Calculated properties

At the MACE-MPA-0 (machine-learned potential) level, NaLu₂NbO₆ in R3, rhombohedral (R3 order with 75% unlike pairs) shows a mean atomic volume of 13 Å^3/atom.